Formula & Space group & System & Functional & Remark & Result & experiment \\
\hline
BaMgTe$_2$ & #122 & - & r²SCAN+rVV10 & - & theoretical E$_g$ 2.0 eV & - \\
NiBe$_3$ & #225 & spin-orbit: if heavy & linear response in r²SCAN & - & λ$_e$-ph 0.51 & - \\
Li$_2$ScZrSb$_8$O$_{15}$N & #5 & - & DFT-HSE06 & - & theoretical lowest direct bandgap 2.95 eV & - \\
Al$_4$As$_2$S$_3$ & #9 & - & DFT-HSE06 & - & theoretical E$_g$ 2.8 eV & - \\
Ga3GeSbAs2 & Imm2 & wavelength: 850, thickness: 800, diameter: 10, bias: 2.8, gap: HSE06, bands: hse06 & AMSET (on HSE06's bands) & - & μ$_n$ (photodiode) 12892.3 cm²/(V s); mobility μ$_p$ of holes in the photodiode material 1014.5 cm²/(V s) & - \\
Cs$_3$K$_3$GaSb$_3$ & #194 & - & DFT-r2SCAN & - & principal EFG component V$_{zz}$ at Ga 12.06 10²¹ V/m²; EFG asymmetry parameter η at Ga 0.00; ⁶⁹Ga nuclear quadrupole resonance frequency 24.93 MHz; ⁶⁹Ga quadrupolar coupling constant C$_Q$ 49.86 MHz & - \\
W2RhPt3 & Pmm2 & spin-orbit: if heavy & the bands' velocities (r²SCAN, with PBEsol's spin-orbit correction) & - & r²SCAN intraband plasma frequency with spin-orbit coupling correction, if any 5.89 eV & - \\
Tl2In & P21/m & - & optB86b-vdW & - & atomic volume 29 Å3/atom & - \\
NaSbSe2 & C2/c & (001) surface & DFT-r2SCAN & - & surface energy γ 0.2 J m⁻² & - \\
SrGe$_8$ & #164 & (01$\bar{1}$2) face & DFT-r2SCAN & - & ionization potential (IP) 4.4 eV & - \\
Mg$_6$Se$_7$ & #164 & - & r²SCAN+rVV10 & - & bulk modulus K 64 GPa & - \\
BaLaFeO$_4$ & #107 & (100) face & r²SCAN+U & - & ionization potential (IP) 4.1 eV & - \\
Sc$_2$Cd$_2$O & #227 & - & r²SCAN+rVV10 & - & highest nuclear quadrupole resonance frequency of ⁴⁵Sc 12.86 MHz & - \\
Pb2SnAs2 & R-3m & - & vdW-DF3-opt2 & - & calculated density 8.12 g cm⁻³; energy above the convex hull of competing phases 26 meV/atom; D(E$_F$) 0.29 per eV per atom & - \\
Ba$_2$Sn & #225 & - & r²SCAN+rVV10 & - & theoretical E$_g$ 0.3 eV & - \\
Ba$_4$Cu$_2$Sc$_2$O$_9$ & #69 & - & r²SCAN+U & - & atomic volume 16 Å3/atom & - \\
Be2Ge3O8 & Pmn21 & - & DFT-r2SCAN & - & formation energy -2.1 eV per atom & - \\
Zn$_4$InPTe$_4$ & #160 & - & HSE06+D3 & - & atomic volume 27 Å3/atom & - \\
Be$_2$AuAlO$_4$ & #164 & - & DFT-HSE06 & - & theoretical lowest direct bandgap 2.43 eV & - \\
MoFeO3 & No. 161 & - & r²SCAN+U with independent particles and r²SCAN+U's gap, at long wavelengths & - & zero-frequency birefringence at the independent-particle level 0.012; zero-frequency IPA refractive index n(0) 2.58 & - \\
NaSmCoTaO6 & Pmn21 & - & DFT-r2SCAN & without LO-TO splitting & highest Γ-point phonon frequency 933 cm⁻¹ & - \\
Rb$_4$Pt$_3$S$_5$ & #148 & (0001) face & DFT-r2SCAN & - & surface energy γ 0.1 J m⁻² & - \\
Na$_3$Mn$_6$Ga$_2$As$_6$Te$_2$ & #164 & (01$\bar{1}$1) face & DFT-r2SCAN & - & surface energy γ 0.4 J m⁻² & - \\
Ca$_2$SnGeTe$_4$ & #8 & start: r²SCAN, carriers: holes & G₀W₀@r²SCAN, with spin-orbit coupling where it matters, at 300 K & - & DOS mass of holes m$_{dh}$ from G0W0 quasiparticle bands 0.13 m0 & - \\
Zn$_2$SiO$_4$-III & #62 & - & DD-r²SCANH with spin-orbit coupling & - & theoretical E$_g$ 6.6 eV & Zn2SiO4 (willemite, R-3): band gap = 5.4 eV \\
TlSb & #225 & - & DFT-r2SCAN & - & total magnetic moment per atom 0.0 μB/atom & - \\
rock-salt ZrN & - & - & DFT-r2SCAN & - & smallest eigenvalue of the plasma frequency tensor 8.89 eV; intermediate-to-maximum principal plasma frequency ratio 1; flat-surface solar absorptance 10 %; T$_{vis}$ (daylight, 10 nm thick film) 68 %; plasmonic quality factor −ε$_1$/ε$_2$ at 633 nm 10.46; reflectance at 633 nm 95 % & - \\
Cs$_2$TlIBr$_2$ & #164 & - & DFT-r2SCAN & - & atomic volume 47 Å3/atom & - \\
SnGa2Tc & No. 14 & - & DFT-HSE06 & - & theoretical lowest direct bandgap 0.92 eV & - \\
RaNbO3 & Pm-3m & - & DFT-r2SCAN & - & atomic volume 14 Å3/atom & - \\
Ra4Re6O19 & I23 & - & DFT-r2SCAN & - & bulk modulus K 137 GPa & - \\
K$_2$Sn$_2$S$_3$ & #199 & - & r²SCAN+rVV10 & - & bulk modulus K 14 GPa & - \\